First-principles data

- AuMnS2 (gold manganese sulfide) (space group P2/c, no. 13): DFT-PBEsol volume 16 Å³/atom
- ordered In0.25Al0.75As0.125P0.125Sb0.75 (space group Cm, no. 8), (001) plane strained biaxially by -3%: hybrid DFT (HSE06) calculated band gap 0.6 eV
- ordered Mg0.5Zn1.5MnSSe2 (space group Cm, no. 8), at the lattice parameters of MgZn3Cd2S2Se4: DFT-PBEsol net magnetic moment 0.8 μB/atom
- intermetallic Pd7Sn3 (space group C2/m, no. 12), +3% equibiaxial strain in (001), other strain components zero: DFT (r2SCAN) mean distance to the nearest neighbour 2.717 Å, shortest distance from Sn to its first shell of neighbours 2.693 Å, longest distance from Sn to its first shell of neighbours 3.550 Å